DFT results

Crystal  Space group  System  Method  Remark  Hf-177 isotropic HFCC [MHz]  Axial part (A∥ − A_iso)/2 of the ¹⁷⁷Hf hyperfine tensor [MHz]
monoclinic HfO2  P21/c  F on O's site next to a vacancy of O, charge 0, spin 1/2, on the O site with 4 Hf at a mean 2.20 Å and the O site with 3 Hf at a mean 2.08 Å, about C1 symmetry, nucleus: Hf with 7 O at 2.04 to 2.27 Å, 3.57 Å from the atom with the most spin  HSE06  hardly checked against measurements for such a metal; the orbital term is left out, and may be large; the isotropic part lacks core polarization  9.11  -0.33